We ran r²SCAN+rVV10 on a zero-bias MIM junction of FE Hf0.5Zr0.5O2(001) (Pca2_1) with Mo(110) on both sides (8 cation planes thick, ordered alloy, bcc Mo strained to fit the film, abrupt single-domain model, polarization counted from cubic fluorite, with 1 O added for each outermost cation at its top interface) (remark: not checked against measurements; such voltages were far off in lab checks, mostly with the wrong sign) and found that its built-in potential at zero displacement field (top minus bottom electron barrier) is 0.28 V.